First-principles data

the gas-phase dissociative electron attachment e⁻ + GeH2(SiH3) → GeH(SiH3) + H⁻ was studied in PBE0-D3(BJ)//ωB97X-D3(BJ) (remark: not checked against measurements), where its thermochemical onset at 0 K equals 1.97 eV.